Within r2SCAN, the coincidence interface of RuAl(110) with Al-terminated α-Al2O3(0001) (8:5 lattice match, 0° rotation, strains of 2.3% and 0.3% in Al₂O₃) (remark: an idealized interface; a lower structure may exist; the conductor's atoms have changed the termination; the interface was relaxed in a higher electronic state) is found to have a shortest Al-Al distance across the interface of 2.63 Å, a nearest-neighbor Al-O distance across the interface of 1.77 Å, a nearest-neighbor Ru-Al distance across the interface of 2.45 Å and a nearest-neighbor Ru-O distance across the interface of 3.27 Å.